formula & case & method & remark & nearest-neighbour Si–Mo spacing (minimum) [Å] & smallest distance between two Si atoms [Å] & Bader charge on the silicon solute [e] & expansion normal to the boundary relative to the clean boundary [Å] \\
\hline
Si solute at the bcc Mo Σ7 (321)[-111] STGB & on Mo sites, solute coverage 5.38 atoms/nm² & r²SCAN & the solute changed the boundary's structure & 2.42 & 2.73 & -0.45 & -0.26 \\